Simulation summary

We ran r2SCAN on Y diffusing by the vacancy mechanism in TaN (space group P6̄m2) (Ta-site substitutional–vacancy pair, vacancy also on the Ta site) and found that its Bader charge on Y in the most stable configuration is 1.71 e, its magnetic moment of Y in the lowest-energy state is 0 μ_B, its defect-induced volume change upon relaxation, lowest-energy state is 1.8 Å³, its shortest Y–N interatomic distance in the most stable configuration is 2.26 Å and its shortest Y–Ta interatomic distance in the most stable configuration is 2.87 Å. When the Mg(Hf)–Y(Hf) center in monoclinic HfO₂ (space group P2₁/c) (charge -1, atom: Y with 7 O at 2.17 to 2.85 Å, part of the defect) is calculated with r2SCAN, the net Bader charge on Y in the ground state is 2.22 e.